First-principles data

compound  space group  system  method  result
TiPt6Sn  P4/mmm, tetragonal  In(Sn) defect, 1/4 substitution  r2SCAN meta-GGA  density of states N(E) averaged over approximately EF ± 0.4 eV 0.395 states/eV per atom
Pd2AgCuIn(11-20) slab  R3m, rhombohedral  4.3 Å slab  r2SCAN meta-GGA  calculated energy gap 0.00 eV
Sr3Ta2TiO9  P-3m1, trigonal  neutral Vac(Ta) defect, cell size N_atoms = 30  LAK  density of states N(E) averaged over approximately EF ± 0.4 eV 0.392 states/eV per atom
Ge2Si  Pmm2, orthorhombic  neutral Si(Ge) defect (site 8 of 8), cell size N_atoms = 48  evGW0@r2SCAN  calculated maximum gap around the Fermi energy 0.642 eV; calculated energy of the lowest unoccupied state relative to the highest occupied state 0.642 eV